{"formula": "Zn3In2O4", "sg": "R-3m, rhombohedral", "xc": "r²SCAN", "energy above competing phases [meV/atom]": 13, "cohesive energy [eV/atom]": 3.71, "states at Fermi level [per eV per atom]": 0.09}
{"formula": "RbRaAs", "sg": "Pnma", "xc": "r²SCAN", "energy of formation [eV/atom]": -0.88}
{"formula": "HfZnP", "sg": "Pnma", "xc": "r²SCAN+rVV10", "density [g/cm³]": 9.56, "energy above competing phases [meV/atom]": 347, "cohesive energy [eV/atom]": 4.60, "states at Fermi level [per eV per atom]": 0.36}
{"formula": "Ag2ScRuO5", "sg": "P1, triclinic", "xc": "r²SCAN", "volume [Å³/atom]": 13.3}
{"formula": "Ba2V3(PF6)F18", "sg": "R3m, rhombohedral", "xc": "derived from DFT (r²SCAN)", "band gap of the r2SCAN run from which G0W0 starts [eV]": 3.27}
{"formula": "Sr3Cr4O12", "sg": "Im-3m, cubic", "case": "double counting: following, bands: r2scan, kelvin: 600", "xc": "r²SCAN+DMFT at 600 K, paramagnetic", "paramagnet's gap by DMFT [eV]": 0.0, "paramagnet's largest lasting local moment along one axis by DMFT [μB]": 0.77, "largest instantaneous local moment along one axis by DMFT [μB]": 1.92}
{"formula": "3R-silver nickel oxide", "sg": "R-3m, rhombohedral", "xc": "r²SCAN", "remark": "the magnetic order is undecided", "net moment [μB/atom]": 0.25}
{"formula": "CoMoF7", "sg": "Imma", "xc": "HSE06+D3", "largest atomic moment [μB]": 2.60, "magnetisation [T]": 0.00, "lead of parallel spins over the best other order [meV per magnetic atom]": -2}